{"compound": "W", "space_group": "Im-3m, #229", "system": "Au_W at a ⟨100⟩-type edge dislocation, Burgers vector b = ⟨100⟩, ξ = ⟨011⟩, glide on (011), linear defect density of 1 per 8.9 Å", "method": "DFT-PBEsol", "nearest-neighbor distance of Au at the dislocation core [Å]": 2.63, "Löwdin atomic charge of Au at the dislocation core [e]": 0.54, "distance of the lowest-energy site from the dislocation core centre [Å]": 1.6, "excess Voronoi cell volume at its preferred segregation site in the solute-free core [%]": 24.5}